| compound | symmetry | case | method | remark | energy of formation [eV] |
|---|---|---|---|---|---|
| Cs₂TlCl₅ | I4mm, No. 107 | neutral cesium-site vacancy, 32-site supercell, all Δμ = 0 relative to the elemental phases | DFT-LDA | doubtful: it includes the strain energy of another functional's geometry | 5.72 |